{"compound": "Sr2BiO4", "space_group": "Pbam", "method": "r2SCAN", "lowest plasma energy E_p over electric-field directions [eV]": 1.20, "ratio of the two largest principal plasma energies (smaller/larger)": 0.53, "α_sol (flat surface) [%]": 83, "T_vis (daylight, 10 nm thick film) [%]": 87, "−ε′/ε″ (633 nm)": 0.00, "reflectivity R(λ = 633 nm) [%]": 14}
{"compound": "Mg2Zn3SeS4", "space_group": "Cm", "method": "TASK", "theoretical energy difference ΔE_g between the smallest direct and fundamental band gaps in TASK [eV]": 0.00}
{"compound": "Nb2SiTe4", "space_group": "P-1", "method": "phonons at Γ and the response to a field (r2SCAN+rVV10)", "ε_s (AMSET input)": 18.4, "effective polar optical phonon energy [meV]": 32}
{"compound": "MnFeGa", "space_group": "P6_3/mmc", "method": "r2SCAN", "rigidity modulus [GPa]": 80, "modulus of elasticity in tension [GPa]": 203}